Simulation summary

When a sulfur substitutional (SSi) in Si (silicon) (charge +1, spin 1/2, about C3v symmetry, nucleus: Si with 4 Si at 2.35 to 2.37 Å, 2.35 Å from the atom with the most spin, mean of 9 alike) is calculated with DD-PBE0 on HSE06 geometries, the integrated spin magnetization in the atom's Voronoi volume is 0.009 electrons.